1. α-cristobalite SiO₂(101) with a single-silanol density of 4.9 nm⁻², band of the rock of CH3 bonded to N (mixed with the antisymmetric deformation of CH3 bonded to N; the highest in wavenumber of 3 such; 3 modes per cell) at the reacting site after the step Ge-O-H* + Hf(NMe2)4 → Ge-O-Hf(NMe2)3* + HNMe2 (earlier: GeCl4 binds at O-H and loses Cl as HCl, then H2O replaces the grafted group's Cl with OH, releasing HCl (three times)), 1.6 nm² cell: r2SCAN+rVV10 (remark: such values missed their lab check in r2SCAN+rVV10; the product may have lower forms) harmonic vibrational frequency (intensity-weighted average) 1274 cm^-1